Simulation summary

Task: estimate the at 0 K, r²SCAN+rVV10 result for trigonal BPH$_2$ (space group P3m1).
Answer: largest linear electro-optic coefficient at constant strain 1.23 pm/V, largest n³r at constant strain 10.4 pm/V and maximum clamped electro-optic figure of merit n³r/ε (ε along the field) 2.11 pm/V